Relaxed structures from a DFT study of Ta on Si's site at the C core of the Frank partial of vacancy type in SiC (P63mc)

They can include metastable forms and reference structures, such as a clean host or a free molecule. Learned potentials proposed many of the starting structures, and made any amorphous part.

The defect in the dipole's cell (C360Si359Ta, net moment 1 μB), relaxed in r2SCAN:
720
Lattice="15.9459 -19.0004 0.0069 16.0182 19.0004 0.1043 0 0 12.3107" pbc="T T T"
C 15.936 -9.073 0.031
Si 19.473 -8.431 0.047
C 14.194 -6.486 0.049
C 21.252 -8.993 0.051
C 19.479 -6.545 0.067
Si 15.981 -5.929 0.064
Si 21.235 -5.86 0.071
C 16.026 -4.058 0.096
C 21.251 -3.997 0.088
C 10.701 -3.712 0.064
Si 17.793 -3.435 0.1
Si 12.542 -3.336 0.098
C 17.864 -1.563 0.132
Si 16.128 -0.932 0.144
Si 21.353 -0.905 0.13
C 9.009 2.992 0.093
C 14.291 3.414 0.144
C 19.49 3.421 0.135
Si 10.747 3.785 0.126
Si 21.253 3.978 0.127
Si 16.035 4.058 0.135
C 10.701 5.633 0.103
Si 7.119 5.766 0.058
C 21.278 5.845 0.099
C 16.011 5.932 0.112
Si 12.468 6.393 0.107
Si 17.775 6.569 0.105
C 7.129 7.665 0.061
C 12.473 8.266 0.09
C 17.769 8.462 0.087
Si 10.664 8.696 0.081
Si 15.994 9.08 0.087
C 10.664 10.572 0.065
C 12.663 -1.503 0.18
Si 10.952 -0.862 0.197
C 11.012 0.939 0.223
C 16.112 0.932 0.169
C 21.256 0.919 0.238
Si 19.532 1.548 0.181
Si 14.382 1.554 0.183
Ta 8.982 0.953 0.496
Si 6.322 0.196 1.328
C 7.986 -3.337 1.438
Si 4.449 -2.327 1.437
C 4.485 -0.367 1.369
Si 0.789 0.323 1.442
C 25.278 0.462 1.429
C 16.791 -16.754 1.481
C 18.625 -14.202 1.526
C 13.238 -14.037 1.51
Si 15.033 -13.488 1.52
C 15.045 -11.569 1.546
C 9.733 -11.101 1.524
Si 13.287 -10.824 1.54
C 7.945 -8.393 1.508
Si 11.514 -8.151 1.543
C 6.159 -5.687 1.486
Si 7.964 -5.248 1.477
C 2.626 -2.908 1.457
Si 27.189 0.529 1.523
C 6.389 2.263 1.483
Si 2.668 2.877 1.479
Si 20.41 -13.519 1.551
C 20.406 -11.59 1.575
Si 18.609 -10.995 1.563
C 18.599 -9.096 1.58
C 13.266 -8.929 1.556
C 23.925 -8.74 1.601
Si 16.83 -8.456 1.576
Si 22.118 -8.299 1.595
C 16.843 -6.567 1.6
C 22.117 -6.434 1.607
C 11.517 -6.265 1.559
Si 18.61 -5.934 1.609
Si 13.338 -5.832 1.589
Si 23.865 -5.702 1.602
C 18.643 -4.062 1.633
C 13.39 -3.979 1.631
C 23.842 -3.886 1.602
Si 15.178 -3.416 1.639
Si 20.396 -3.399 1.633
Si 9.803 -3.026 1.603
Si 25.492 -2.962 1.598
C 29.112 -2.931 1.58
Si 24.223 -1.085 1.561
C 30.901 -0.306 1.558
C 27.373 2.521 1.579
Si 29.189 3.025 1.589
Si 8.058 3.372 1.633
Si 23.881 3.789 1.586
C 8.028 5.256 1.62
C 23.936 5.643 1.599
C 18.641 5.93 1.647
Si 25.756 5.997 1.612
Si 9.788 6.12 1.637
Si 15.13 6.54 1.648
Si 20.419 6.499 1.637
C 9.8 7.995 1.623
Si 7.984 8.386 1.604
C 15.124 8.425 1.629
C 20.418 8.385 1.621
Si 23.995 8.714 1.615
Si 13.333 8.951 1.627
Si 18.657 9.071 1.622
C 13.32 10.848 1.609
C 18.64 10.971 1.607
Si 11.511 11.309 1.603
Si 22.2 11.401 1.607
Si 16.857 11.631 1.606
C 11.496 13.222 1.593
C 16.84 13.553 1.589
Si 13.216 14.094 1.588
Si 18.634 14.164 1.585
Si 14.971 16.756 1.568
C 15.262 -1.551 1.68
C 20.485 -1.543 1.664
Si 13.537 -0.913 1.71
Si 18.728 -0.933 1.673
C 13.538 0.929 1.727
C 18.68 0.929 1.714
Si 16.952 1.563 1.704
C 11.674 3.329 1.681
C 16.892 3.44 1.676
C 22.095 3.355 1.668
Si 13.412 3.997 1.678
Si 18.644 4.052 1.671
C 13.373 5.847 1.651
C 9.871 -1.165 1.779
Si 11.801 1.516 1.777
Si 22.178 1.498 1.807
C 8.624 -0.185 2.244
C 7.2 -0.652 2.725
Si 7.138 -2.577 2.95
Si 3.553 0.301 2.945
Si 24.47 1.267 2.928
C 14.048 -16.692 3.019
Si 15.875 -16.099 3.026
Si 8.847 -7.86 3.048
C 8.83 -5.958 3.03
Si 5.296 -4.977 3.019
C 5.317 -3.041 2.988
C 1.719 -0.329 2.972
C 3.598 2.232 3.008
Si 5.415 2.901 3.044
C 15.919 -14.173 3.055
Si 17.715 -13.556 3.068
Si 12.384 -13.299 3.053
C 17.72 -11.638 3.095
C 12.387 -11.383 3.075
Si 15.944 -10.969 3.09
Si 21.264 -10.878 3.122
Si 10.638 -10.575 3.066
C 15.936 -9.073 3.109
C 21.252 -8.993 3.129
C 10.601 -8.68 3.075
Si 14.178 -8.366 3.102
Si 19.473 -8.431 3.125
Si 24.799 -8.031 3.141
C 14.194 -6.486 3.125
C 19.48 -6.545 3.145
C 24.8 -6.164 3.14
Si 15.981 -5.929 3.141
Si 21.236 -5.86 3.148
Si 10.656 -5.575 3.096
Si 26.52 -5.255 3.139
C 10.697 -3.701 3.14
Si 22.99 -3.308 3.14
C 26.492 -3.329 3.135
Si 28.159 -2.326 3.116
C 23.152 -1.417 3.124
C 28.074 -0.27 3.076
Si 29.961 0.355 3.097
C 24.705 3.095 3.109
Si 26.544 3.32 3.125
C 5.393 4.865 3.081
C 26.606 5.247 3.148
Si 7.117 5.766 3.149
Si 23.078 6.32 3.146
C 7.128 7.665 3.143
C 10.664 10.571 3.143
C 21.301 10.838 3.148
C 15.974 10.981 3.148
Si 14.175 11.557 3.145
Si 19.533 11.573 3.145
C 14.147 13.496 3.13
C 19.517 13.491 3.128
Si 15.926 14.186 3.126
C 15.903 16.115 3.109
Si 17.722 16.744 3.099
C 16.026 -4.058 3.172
C 21.251 -3.997 3.165
Si 17.793 -3.435 3.176
Si 12.541 -3.334 3.173
C 17.864 -1.563 3.207
C 12.663 -1.504 3.246
Si 16.126 -0.933 3.219
Si 21.353 -0.905 3.207
C 16.107 0.932 3.24
C 8.99 2.87 3.189
C 14.289 3.413 3.22
C 19.49 3.421 3.212
Si 10.74 3.759 3.217
Si 21.253 3.978 3.205
Si 16.033 4.058 3.212
C 10.691 5.613 3.183
C 21.278 5.845 3.177
C 16.01 5.931 3.189
Si 12.464 6.384 3.186
Si 17.774 6.568 3.183
C 23.078 8.198 3.152
C 12.47 8.26 3.168
C 17.769 8.461 3.165
Si 10.663 8.693 3.161
Si 21.322 8.945 3.158
Si 15.994 9.078 3.165
Si 10.95 -0.864 3.291
C 11.01 0.923 3.344
C 21.256 0.919 3.315
Si 19.532 1.548 3.258
Si 14.376 1.554 3.258
Si 9.197 1.026 3.539
Si 6.311 0.194 4.357
C 7.988 -3.339 4.511
C 2.618 -2.912 4.537
Si 4.438 -2.329 4.516
C 4.472 -0.374 4.451
Si 0.785 0.322 4.522
C 25.278 0.462 4.507
C 16.789 -16.755 4.559
C 18.623 -14.203 4.603
C 13.238 -14.037 4.588
Si 15.033 -13.489 4.598
Si 20.408 -13.519 4.628
C 15.045 -11.569 4.624
C 9.733 -11.101 4.602
Si 18.609 -10.996 4.641
Si 13.287 -10.823 4.618
C 13.266 -8.929 4.634
C 7.945 -8.393 4.586
Si 11.514 -8.15 4.619
C 11.517 -6.263 4.634
C 6.159 -5.688 4.564
Si 7.965 -5.245 4.556
Si 24.223 -1.085 4.639
C 30.899 -0.306 4.637
Si 27.189 0.528 4.601
C 6.351 2.271 4.567
Si 2.666 2.877 4.558
Si 14.97 16.755 4.647
C 20.404 -11.59 4.651
C 18.599 -9.096 4.658
C 23.926 -8.741 4.679
Si 16.83 -8.456 4.654
Si 22.118 -8.3 4.673
C 16.843 -6.567 4.676
C 22.117 -6.434 4.685
Si 18.61 -5.934 4.686
Si 13.338 -5.832 4.665
Si 23.865 -5.703 4.68
C 18.643 -4.063 4.709
C 13.392 -3.98 4.705
C 23.842 -3.886 4.679
Si 15.18 -3.417 4.715
Si 20.396 -3.4 4.71
Si 9.806 -3.017 4.688
Si 25.491 -2.962 4.676
C 29.111 -2.932 4.658
C 20.485 -1.543 4.741
Si 18.729 -0.934 4.748
C 27.373 2.521 4.657
Si 29.189 3.025 4.667
Si 8.034 3.315 4.709
C 22.095 3.355 4.746
Si 23.881 3.789 4.664
Si 18.644 4.052 4.748
C 8.031 5.222 4.692
C 23.936 5.642 4.677
C 13.372 5.845 4.729
C 18.641 5.929 4.725
Si 25.756 5.997 4.689
Si 9.781 6.107 4.716
Si 15.129 6.539 4.725
Si 20.419 6.499 4.715
C 9.799 7.988 4.7
Si 7.984 8.385 4.682
C 15.124 8.425 4.707
C 20.418 8.385 4.7
Si 23.995 8.714 4.693
Si 13.332 8.948 4.704
Si 18.657 9.07 4.702
C 13.32 10.846 4.686
C 18.64 10.969 4.688
Si 11.511 11.308 4.681
Si 22.2 11.401 4.686
Si 16.857 11.63 4.685
C 11.496 13.221 4.671
C 16.837 13.551 4.669
Si 13.216 14.094 4.666
Si 18.631 14.162 4.663
C 15.265 -1.552 4.755
Si 13.539 -0.914 4.781
C 13.553 0.928 4.806
C 18.68 0.928 4.789
Si 16.951 1.562 4.778
C 11.678 3.325 4.764
C 16.892 3.439 4.752
Si 13.413 3.995 4.757
C 9.931 -1.179 4.87
Si 11.82 1.511 4.859
Si 22.178 1.498 4.884
C 8.751 -0.082 5.168
C 7.272 -0.568 5.73
Si 7.17 -2.526 6.003
Si 3.554 0.299 6.02
Si 24.47 1.266 6.005
C 14.048 -16.692 6.098
Si 15.875 -16.099 6.104
C 15.919 -14.173 6.133
Si 17.714 -13.556 6.146
Si 12.384 -13.299 6.131
Si 10.638 -10.575 6.143
Si 8.847 -7.859 6.125
C 8.832 -5.957 6.108
Si 5.308 -4.961 6.095
C 5.339 -3.014 6.062
C 1.717 -0.328 6.052
C 3.589 2.233 6.089
Si 5.403 2.907 6.114
C 17.72 -11.637 6.173
C 12.387 -11.383 6.153
Si 15.944 -10.969 6.167
Si 21.266 -10.881 6.198
C 15.937 -9.073 6.186
C 21.252 -8.995 6.206
C 10.601 -8.68 6.151
Si 14.179 -8.367 6.179
Si 19.473 -8.432 6.203
Si 24.8 -8.031 6.219
C 14.195 -6.487 6.201
C 19.48 -6.545 6.222
C 24.8 -6.163 6.218
Si 15.982 -5.929 6.218
Si 21.235 -5.86 6.226
Si 10.66 -5.577 6.174
Si 26.52 -5.255 6.217
C 16.028 -4.058 6.248
C 21.25 -3.997 6.243
C 10.704 -3.709 6.218
Si 12.547 -3.337 6.249
Si 22.99 -3.308 6.218
C 26.492 -3.329 6.213
Si 28.159 -2.325 6.194
C 23.151 -1.417 6.201
C 28.074 -0.27 6.155
Si 29.962 0.355 6.176
C 24.705 3.095 6.187
Si 26.544 3.32 6.203
C 5.387 4.87 6.159
C 26.606 5.247 6.225
Si 7.119 5.754 6.218
Si 23.078 6.32 6.224
C 7.129 7.658 6.217
C 23.078 8.199 6.23
C 12.47 8.259 6.246
C 17.769 8.461 6.244
Si 10.663 8.691 6.237
Si 21.322 8.946 6.236
Si 15.994 9.079 6.243
C 10.664 10.57 6.22
C 21.303 10.839 6.227
C 15.974 10.981 6.227
Si 14.175 11.557 6.222
Si 19.537 11.578 6.223
C 14.147 13.496 6.208
C 19.525 13.5 6.205
Si 15.926 14.187 6.205
C 15.902 16.115 6.188
Si 17.721 16.746 6.178
Si 17.794 -3.435 6.253
C 17.867 -1.564 6.284
C 12.684 -1.51 6.325
Si 16.131 -0.934 6.294
Si 21.353 -0.905 6.284
C 16.116 0.931 6.318
Si 19.531 1.547 6.335
Si 14.388 1.553 6.334
C 8.99 2.867 6.268
C 14.293 3.412 6.298
C 19.49 3.42 6.289
Si 10.737 3.755 6.294
Si 21.253 3.978 6.282
Si 16.035 4.058 6.289
C 10.691 5.611 6.261
C 21.278 5.844 6.255
C 16.011 5.931 6.267
Si 12.463 6.383 6.264
Si 17.775 6.568 6.261
Si 10.977 -0.867 6.37
C 11.042 0.922 6.426
C 21.255 0.918 6.392
Si 9.226 1.029 6.564
Si 6.353 0.23 7.401
C 4.496 -0.36 7.519
C 16.789 -16.754 7.638
C 6.164 -5.681 7.64
Si 7.968 -5.234 7.629
C 7.997 -3.322 7.579
C 2.628 -2.905 7.613
Si 4.453 -2.312 7.589
Si 0.79 0.322 7.601
C 25.278 0.462 7.584
C 6.355 2.286 7.641
Si 2.665 2.877 7.636
C 18.622 -14.202 7.681
C 13.238 -14.037 7.666
Si 15.034 -13.489 7.676
Si 20.406 -13.516 7.705
C 15.046 -11.57 7.702
C 20.404 -11.588 7.729
C 9.733 -11.101 7.679
Si 18.608 -10.995 7.718
Si 13.288 -10.824 7.696
C 18.598 -9.096 7.736
C 13.268 -8.93 7.711
Si 16.83 -8.455 7.731
C 7.945 -8.392 7.663
Si 22.118 -8.3 7.75
Si 11.515 -8.153 7.695
C 11.521 -6.271 7.709
Si 13.34 -5.835 7.742
C 29.112 -2.931 7.736
Si 24.222 -1.084 7.717
C 30.901 -0.306 7.716
Si 27.189 0.528 7.679
C 27.373 2.521 7.735
Si 29.189 3.025 7.745
Si 23.881 3.789 7.742
C 11.496 13.221 7.749
C 16.841 13.555 7.746
Si 13.216 14.094 7.744
Si 18.637 14.169 7.74
Si 14.971 16.756 7.725
C 23.925 -8.74 7.755
C 16.842 -6.566 7.755
C 22.116 -6.434 7.763
Si 18.609 -5.934 7.764
Si 23.865 -5.702 7.757
C 18.643 -4.062 7.788
C 13.397 -3.984 7.782
C 23.841 -3.886 7.757
Si 15.184 -3.418 7.792
Si 20.395 -3.4 7.788
Si 9.817 -3.016 7.758
Si 25.491 -2.962 7.753
C 15.278 -1.554 7.833
C 20.485 -1.543 7.819
Si 18.728 -0.934 7.827
Si 8.038 3.32 7.777
C 11.684 3.328 7.841
C 16.893 3.439 7.831
C 22.094 3.355 7.824
Si 13.417 3.997 7.833
Si 18.645 4.052 7.825
C 8.031 5.226 7.768
C 23.936 5.642 7.754
C 13.375 5.847 7.806
C 18.642 5.929 7.802
Si 25.756 5.997 7.767
Si 9.781 6.11 7.791
Si 15.131 6.54 7.803
Si 20.42 6.499 7.792
C 9.799 7.99 7.777
Si 7.984 8.386 7.756
C 15.124 8.426 7.785
C 20.418 8.385 7.777
Si 23.995 8.714 7.77
Si 13.332 8.949 7.781
Si 18.657 9.072 7.779
C 13.32 10.846 7.764
C 18.641 10.973 7.765
Si 11.511 11.309 7.758
Si 22.202 11.405 7.763
Si 16.858 11.632 7.762
C 9.947 -1.178 7.936
Si 13.558 -0.915 7.856
C 13.572 0.928 7.884
C 18.682 0.928 7.868
Si 11.844 1.515 7.928
Si 16.954 1.562 7.857
Si 22.178 1.498 7.962
C 8.766 -0.066 8.199
C 7.286 -0.552 8.791
C 5.349 -3.007 9.137
Si 7.18 -2.516 9.072
C 1.731 -0.325 9.13
Si 3.577 0.304 9.092
Si 24.47 1.267 9.083
C 14.048 -16.691 9.176
Si 15.875 -16.098 9.182
C 15.919 -14.173 9.211
Si 17.715 -13.556 9.224
Si 12.384 -13.299 9.209
C 12.387 -11.383 9.231
Si 15.944 -10.969 9.245
Si 10.638 -10.574 9.221
C 10.602 -8.679 9.23
Si 8.847 -7.858 9.202
C 8.832 -5.954 9.183
Si 10.664 -5.586 9.245
Si 5.312 -4.956 9.171
C 28.074 -0.269 9.233
C 3.597 2.236 9.168
Si 5.409 2.913 9.185
C 5.389 4.873 9.237
C 17.721 -11.637 9.251
Si 21.264 -10.877 9.275
C 15.936 -9.073 9.264
C 21.251 -8.992 9.284
Si 14.179 -8.366 9.257
Si 19.472 -8.43 9.28
Si 24.799 -8.03 9.296
C 14.194 -6.487 9.281
C 19.479 -6.544 9.3
C 24.8 -6.163 9.296
Si 15.981 -5.929 9.297
Si 21.235 -5.86 9.304
Si 26.52 -5.255 9.294
C 16.026 -4.058 9.329
C 21.25 -3.997 9.32
C 10.715 -3.724 9.284
Si 17.793 -3.435 9.332
Si 12.554 -3.342 9.324
Si 22.99 -3.308 9.296
C 26.492 -3.329 9.29
Si 28.159 -2.325 9.272
C 23.151 -1.417 9.279
Si 29.962 0.355 9.253
C 9 2.88 9.339
C 24.705 3.095 9.264
Si 26.544 3.32 9.281
C 26.606 5.248 9.303
C 10.693 5.618 9.337
Si 7.115 5.767 9.287
C 21.278 5.845 9.333
C 16.012 5.932 9.344
Si 23.078 6.32 9.301
Si 12.465 6.386 9.34
Si 17.775 6.569 9.339
C 7.127 7.667 9.29
C 23.078 8.199 9.307
C 12.47 8.261 9.324
C 17.769 8.463 9.321
Si 10.663 8.694 9.313
Si 21.323 8.947 9.313
Si 15.995 9.08 9.32
C 10.664 10.572 9.297
C 21.304 10.842 9.303
C 15.975 10.983 9.304
Si 14.176 11.558 9.299
Si 19.539 11.581 9.3
C 14.149 13.498 9.285
C 19.529 13.504 9.282
Si 15.929 14.189 9.282
C 15.907 16.118 9.266
Si 17.729 16.749 9.255
C 17.866 -1.564 9.365
C 12.702 -1.516 9.397
Si 11.006 -0.873 9.42
Si 16.13 -0.934 9.376
Si 21.353 -0.905 9.362
C 16.12 0.93 9.399
Si 19.531 1.547 9.414
Si 14.393 1.554 9.414
C 14.295 3.413 9.376
C 19.49 3.42 9.367
Si 10.747 3.766 9.366
Si 21.253 3.978 9.36
Si 16.037 4.058 9.367
C 11.066 0.917 9.489
C 21.255 0.918 9.47
Si 9.266 1.052 9.585
Si 6.375 0.25 10.482
C 4.522 -0.357 10.604
C 16.792 -16.753 10.716
C 13.238 -14.037 10.744
C 7.945 -8.392 10.74
C 6.165 -5.679 10.717
Si 7.969 -5.236 10.706
C 8.003 -3.319 10.659
C 2.635 -2.901 10.691
Si 4.463 -2.311 10.665
Si 0.792 0.323 10.676
C 25.278 0.462 10.662
C 6.373 2.294 10.719
Si 2.669 2.878 10.713
C 18.624 -14.201 10.76
Si 15.034 -13.488 10.754
Si 20.41 -13.518 10.784
C 15.046 -11.569 10.779
C 20.406 -11.589 10.808
C 9.733 -11.1 10.757
Si 18.609 -10.995 10.797
Si 13.288 -10.824 10.773
C 18.599 -9.096 10.813
C 13.267 -8.93 10.789
C 23.924 -8.739 10.833
Si 16.83 -8.456 10.809
Si 22.117 -8.299 10.828
Si 11.515 -8.152 10.775
C 16.842 -6.566 10.833
C 22.116 -6.434 10.84
C 11.518 -6.267 10.791
Si 18.609 -5.933 10.842
Si 13.338 -5.833 10.823
Si 23.864 -5.702 10.835
C 23.841 -3.886 10.835
Si 9.833 -3.052 10.818
Si 25.491 -2.962 10.831
C 29.112 -2.931 10.813
Si 24.223 -1.084 10.794
C 30.903 -0.305 10.792
Si 27.189 0.529 10.756
C 27.373 2.521 10.813
Si 29.189 3.025 10.823
Si 8.054 3.358 10.841
Si 23.881 3.789 10.819
C 8.027 5.252 10.833
C 23.936 5.643 10.832
Si 25.756 5.997 10.845
Si 7.983 8.387 10.833
Si 23.995 8.714 10.847
C 13.32 10.848 10.841
C 18.642 10.974 10.842
Si 11.511 11.31 10.835
Si 22.202 11.405 10.84
Si 16.859 11.633 10.839
C 11.496 13.222 10.826
C 16.843 13.557 10.823
Si 13.217 14.095 10.821
Si 18.64 14.171 10.817
Si 14.972 16.757 10.802
C 18.643 -4.062 10.866
C 13.392 -3.98 10.866
Si 15.18 -3.417 10.873
Si 20.396 -3.4 10.866
C 15.266 -1.552 10.917
C 20.485 -1.543 10.897
Si 13.544 -0.911 10.94
Si 18.729 -0.934 10.907
C 18.681 0.928 10.948
Si 16.953 1.562 10.938
C 11.685 3.337 10.915
C 16.893 3.44 10.91
C 22.095 3.355 10.902
Si 13.42 4.001 10.91
Si 18.645 4.052 10.904
C 13.376 5.85 10.883
C 18.642 5.93 10.88
Si 9.784 6.12 10.867
Si 15.132 6.542 10.88
Si 20.419 6.5 10.87
C 9.799 7.996 10.854
C 15.125 8.427 10.862
C 20.418 8.386 10.854
Si 13.333 8.951 10.858
Si 18.658 9.073 10.856
C 9.988 -1.225 10.968
C 13.566 0.931 10.962
Si 11.839 1.527 10.998
Si 22.178 1.498 11.04
C 8.853 -0.169 11.148
C 7.364 -0.542 11.886
Si 5.314 -4.959 12.25
C 5.356 -3.002 12.216
Si 7.196 -2.541 12.172
C 1.728 -0.326 12.204
Si 3.568 0.305 12.166
Si 24.47 1.267 12.161
C 3.601 2.235 12.244
C 14.048 -16.691 12.253
Si 15.876 -16.098 12.259
C 15.919 -14.173 12.288
Si 17.715 -13.556 12.301
Si 12.384 -13.299 12.286
C 17.721 -11.637 12.329
C 12.387 -11.383 12.308
Si 15.944 -10.969 12.323
Si 10.638 -10.574 12.299
C 10.601 -8.679 12.308
Si 14.178 -8.366 12.335
Si 8.847 -7.86 12.279
C 8.83 -5.956 12.262
Si 10.659 -5.583 12.331
Si 28.159 -2.325 12.349
C 28.074 -0.269 12.31
Si 29.962 0.355 12.33
Si 5.416 2.904 12.262
C 24.705 3.095 12.342
C 5.395 4.866 12.318
C 15.907 16.118 12.342
Si 17.727 16.748 12.33
Si 21.265 -10.878 12.354
Si 24.799 -8.03 12.374
C 24.8 -6.163 12.373
Si 26.52 -5.255 12.372
Si 22.99 -3.308 12.373
C 26.492 -3.329 12.368
C 23.151 -1.417 12.357
Si 26.544 3.32 12.358
C 26.606 5.248 12.381
Si 23.078 6.32 12.379
C 23.078 8.199 12.385
Si 21.322 8.946 12.39
C 21.303 10.84 12.38
C 15.975 10.983 12.381
Si 14.175 11.558 12.377
Si 19.539 11.58 12.378
C 14.148 13.498 12.362
C 19.53 13.505 12.361
Si 15.928 14.189 12.359
